Intact adsorbed SiMe3Cl on a-InGaZnO4 with OH coverage of 6.9 nm⁻² (0.86 nm⁻² coverage) was studied in r2SCAN on r2SCAN+rVV10 geometries (remark: one small patch, and a learned potential made the glass; the surface is metastable, as it has a lower form; partly dissociated, with a bond stretched by over 18%; at best metastable, as a reacted form is lower), where its adsorption-induced vacuum level shift ΔE_vac (relative to the surface without adsorbate) equals 0.47 eV.